hexagonal ScInS₂ in P6₃/mmc; r2SCAN+rVV10; volumetric mass density 4.20 g/cm³; energy relative to competing phases 38 meV/atom; E_coh per atom 4.78 eV atom⁻¹
LiC2 in P6/mmm; PBE; volumetric mass density 2.53 g/cm³; energy relative to competing phases 188 meV/atom; E_coh per atom 5.59 eV atom⁻¹; Fermi-level density of states 0.08 per eV per atom
orthorhombic BeInF₅ in Pnma; r2SCAN+rVV10; volumetric mass density 3.99 g/cm³; E_coh per atom 4.68 eV atom⁻¹
YCu2 in Imma; r2SCAN; volumetric mass density 6.78 g/cm³; energy relative to competing phases -27 meV/atom; E_coh per atom 4.21 eV atom⁻¹; Fermi-level density of states 0.61 per eV per atom
hexagonal LiBaRh in P6₃/mmc; PBE; volumetric mass density 5.60 g/cm³; energy relative to competing phases 77 meV/atom; E_coh per atom 3.13 eV atom⁻¹; Fermi-level density of states 0.06 per eV per atom
B1 PbSe; r2SCAN+rVV10; volumetric mass density 8.21 g/cm³; energy relative to competing phases -357 meV/atom; E_coh per atom 3.57 eV atom⁻¹; vs lab value: density 8.26 g/cm³ (rock salt), cohesive energy 523 kJ/mol (heats of formation)
double perovskite Ba₂ScNbO₆; r2SCAN; volumetric mass density 6.04 g/cm³; energy relative to competing phases -88 meV/atom; E_coh per atom 6.56 eV atom⁻¹
cubic ordered Cs₀.₂₅Rb₀.₇₅F in Pm3̄m; r2SCAN; volumetric mass density 4.07 g/cm³; energy relative to competing phases 15 meV/atom; E_coh per atom 3.66 eV atom⁻¹
trigonal CaAl₂Si₂ in P3̄m1; r2SCAN+rVV10; volumetric mass density 2.38 g/cm³; energy relative to competing phases -64 meV/atom; E_coh per atom 4.22 eV atom⁻¹; Fermi-level density of states 0.10 per eV per atom
monoclinic BiHgZnO₃ in P2/m; r2SCAN+rVV10; volumetric mass density 8.89 g/cm³; energy relative to competing phases 46 meV/atom; E_coh per atom 3.40 eV atom⁻¹
tetragonal Be₅CN₂ in I4̄m2; r2SCAN; volumetric mass density 2.59 g/cm³; energy relative to competing phases 110 meV/atom; E_coh per atom 5.28 eV atom⁻¹
MgBe2N2 in Pnma; r2SCAN+rVV10; volumetric mass density 3.08 g/cm³; energy relative to competing phases 175 meV/atom; E_coh per atom 4.92 eV atom⁻¹